{"compound": "ordered Ga0.125Al0.875N", "space_group": "Cm", "system": "Nb substituting for Ga (NbGa), alloy with ordered site occupancies", "method": "r2SCAN", "distance from the Nb atom to its nearest neighbour, N (charge -1) [Å]": 2.09, "displacement of the Nb atom from the lattice site (charge -1) [Å]": 0.19}